According to GGA-PBEsol, a Mn_i center in zincblende SiC (in the q = +1 charge state) has an on-site IFC of Mn (isotropic) of 36.1 eV/Å².